Calculations on the etch step CF4(g) → CF3 (on 1 O and 1 Ti) + F (on 1 Ti) (CF4 breaking its C-F bond) on (110) face of rutile TiO2 without adsorbates (cell area 1.15 nm²) with transition-state theory on RPBE//r2SCAN+rVV10 (remark: not checked against measurements; sensitive to the slab's thickness) yield a lg(r/s⁻¹) per free surface site at 25 °C, starting from the gas at a pressure of 1 Torr of -44.4, a lg(r/s⁻¹) per free surface site at 250 °C, starting from the gas at a pressure of 1 Torr of -24.3 and a lg(r/s⁻¹) per free surface site at 600 °C, starting from the gas at a pressure of 1 Torr of -13.3.
With transition-state theory on RPBE//r2SCAN+rVV10, we obtain for the etch step F2(g) → F (on a further Si) + F (on its neighbour Si and a further Si), with the surface's Si-Si parted (the first reaction of F2 near the Ge-Si back bond of (*Si)2GeF2; once the site has reacted with 1 F2; Ge in place of the reacting Si atom) on Si(100)-(2×1), with one F on each dimer atom (1.18 nm² cell) (remark: r2SCAN+rVV10 missed its lab check on barriers; another bond may react more easily; the saddle may be that of another motion) a lg(r/s⁻¹) per free surface site at 25 °C, starting from the gas at a pressure of 1 Torr of -1.9, a lg(r/s⁻¹) per free surface site at 250 °C, starting from the gas at a pressure of 1 Torr of 0.4 and a lg(r/s⁻¹) per free surface site at 600 °C, starting from the gas at a pressure of 1 Torr of 1.8.
With transition-state theory on RPBE//r2SCAN+rVV10, we obtain for the reaction O-Ru(EtCp)* + H2O → O-Ru(OH)* + EtCpH (co-reactant's ligand exchange; following O-H* + Ru(EtCp)(dmpd) → O-Ru(EtCp)* + Hdmpd; the grafted Ru is bonded to one O and one OH of the surface; dmpd = 2,4-dimethylpentadienyl) on hydroxylated α-cristobalite SiO2(101) with 4.9 single silanols per nm² (surface supercell of 1.63 nm²) (remark: r2SCAN+rVV10 missed its lab check on barriers; a lower path may exist; a spin crossing wasn't calculated; the products lie above the transition state) a log rate (base 10, s⁻¹ per free site) with the gas at 1 Torr as the initial state, at 100 °C of -6.8, a log rate (base 10, s⁻¹ per free site) with the gas at 1 Torr as the initial state, at 200 °C of -5.2, a log rate (base 10, s⁻¹ per free site) with the gas at 1 Torr as the initial state, at 300 °C of -4.2, a log rate (base 10, s⁻¹ per free site) with the gas at 1 Torr as the initial state, at 400 °C of -3.4, a log10 of the surface reaction rate constant in s⁻¹, starting from the adsorbed state, at 100 °C of -0.9 and a log10 of the surface reaction rate constant in s⁻¹, starting from the adsorbed state, at 200 °C of 1.8.
Calculations on the reaction Al(CH3)3(g) + H* → Al(CH3)2* + CH4(g) (exchange with a surface group; the two bonds swap partners) at a surface C atom at a step's edge on stepped H-terminated 4H-SiC(0001) surface with bilayer-high steps (surface supercell of 2.62 nm²) with transition-state theory on r2SCAN+rVV10 (remark: not checked against measurements) yield a log rate (base 10, s⁻¹ per free site) with the gas at 1 Torr as the initial state, at 1100 °C of -4.1, a log rate (base 10, s⁻¹ per free site) with the gas at 1 Torr as the initial state, at 1350 °C of -3.3, a log rate (base 10, s⁻¹ per free site) with the gas at 1 Torr as the initial state, at 1600 °C of -2.6, a log10 of the surface reaction rate constant in s⁻¹, starting from the adsorbed state, at 1100 °C of 6.0 and a log10 of the surface reaction rate constant in s⁻¹, starting from the adsorbed state, at 1350 °C of 7.0.